Calculated properties

wurtzite-derived ZnSiN₂ (biaxial ε∥ = +1%, (001) plane) was studied in SevenNet-l3i5 (machine-learned potential), where its volume equals 10.7 Å³ per atom.